Simulation summary

formula & symmetry & system & method & lowest optical phonon frequency at Γ (imaginary shown as negative) [cm⁻¹] \\
\hline
cobalt zinc germanide (Co2Zn2Ge) & #164 & uniaxial strain ε = -2.4% along [11-20] & PBEsol & 119.0 \\
Cd6Te5Se & #8 & under biaxial strain of +2.25% in the (010) plane & MACE-MPA-0 (machine-learned potential) & 27.20 \\